ScRhGaAl4 (P4/mmm) by PBEsol -> density of states within about 0.2 eV of the Fermi level 0.282 states/eV per atom, shear modulus (Hill average) 67.29 GPa, Young's modulus (Hill average) 166.9 GPa, elastic constant C11 217.6 GPa, elastic constant C12 37.74 GPa, elastic constant C13 63.02 GPa
CoPd<sub>3</sub> (Cmmm) by PET-OMat-S (machine-learned potential) -> volume 14.4 Å³/atom
PtN<sub>2</sub>O<sub>2</sub> (R-3m) by rev-vdW-DF2 -> formation energy -0.35 eV/atom
SiI<sub>3</sub>F (Pnma), at 4.5 GPa by r²SCAN+SOC (remark: doubtful) -> electron effective mass 0.74 m_e
Sc<sub>4</sub>Bi<sub>3</sub>S (Cmmm) by PBEsol -> bulk modulus 71 GPa
AlTi<sub>2</sub>C (Cmmm) by WC (remark: doubtful: it includes the strain energy of another functional's geometry) -> formation energy -0.26 eV/atom
Ca<sub>2</sub>IrZnC (P4/mmm) by PET-OMat-S (machine-learned potential) -> bulk modulus 73 GPa
ordered PtIn<sub>0.75</sub>Al<sub>0.25</sub> (I4/mmm) by rev-vdW-DF2 -> density of states within about 0.2 eV of the Fermi level 0.382 states/eV per atom
HfMnCoPt (Pmmm), +1% biaxial strain in the (001) plane by r²SCAN-L -> density of states within about 0.2 eV of the Fermi level 0.483 states/eV per atom, mean Fermi velocity 3.869 10⁵ m/s, spin polarisation near the Fermi level -82.71 %, largest spin moment on one atom 3.280 μB
NbP2 (C2/m), +3% biaxial strain in the (001) plane by r2SCAN -> lattice constant a 9.137 Å, lattice constant b 3.393 Å, lattice constant c 7.480 Å, density 5.136 g/cm³, mean distance to the nearest neighbour 2.484 Å, shortest distance from P to its first shell of neighbours 2.216 Å [measured: unstrained NbP2 (C2/m): density 5.392 g/cm³ (X-ray)]
SnCd<sub>2</sub>HgS<sub>4</sub> (I-42m) by rMS-RPBEl -> volume 28.3 Å³/atom
ordered GeZnSe<sub>0.5</sub>Te<sub>1.5</sub> (P3m1) by rev-vdW-DF2 -> volume 31.7 Å³/atom
ordered Cd<sub>0.6</sub>Zn<sub>0.4</sub>S<sub>0.2</sub>Te<sub>0.8</sub> (R3m) by HISS -> volume 30.3 Å³/atom
MnCo<sub>3</sub> (P6<sub>3</sub>/mmc), +1% biaxial strain in the (0001) plane by r2SCAN (remark: doubtful) -> energy relative to the unstrained cell 2.837 meV/atom, mean in-plane stress, positive in tension 4.141 GPa
ordered Ge<sub>1.25</sub>Si<sub>1.75</sub>C (Pm), at 10 GPa by PBEsol -> volume 14.3 Å³/atom
CdSiBr<sub>6</sub> (R-3) by WC -> bulk modulus 32 GPa